r²SCAN's bands fitted to HSE06's (without spin-orbit coupling) run on InP, temperature: 600, bands: hse06, carriers: holes, doping: 19 finished: HSE06 energy gap Eg of the underlying band structure = 1.37 eV
r²SCAN's bands fitted to HSE06's (without spin-orbit coupling) run on HgCd2S3 [Cc], temperature: 300, bands: hse06, carriers: electrons, doping: 18 finished: HSE06 energy gap Eg of the underlying band structure = 1.49 eV
r²SCAN's bands fitted to HSE06's (without spin-orbit coupling) run on ordered AgGaTe₀.₅Se₁.₅ [C2], temperature: 600, bands: hse06, carriers: holes, doping: 19 finished: HSE06 energy gap Eg of the underlying band structure = 1.33 eV
r²SCAN's bands fitted to HSE06's (without spin-orbit coupling) run on ordered CuGaTe₀.₅Se₁.₅ [C2], temperature: 900, bands: hse06, carriers: holes, doping: 19 finished: HSE06 energy gap Eg of the underlying band structure = 1.30 eV
r²SCAN's bands fitted to HSE06's (without spin-orbit coupling) run on ordered CuIn₀.₅Ga₀.₅Te₂ [I-4], temperature: 600, bands: hse06, carriers: holes, doping: 19 finished: HSE06 energy gap Eg of the underlying band structure = 1.23 eV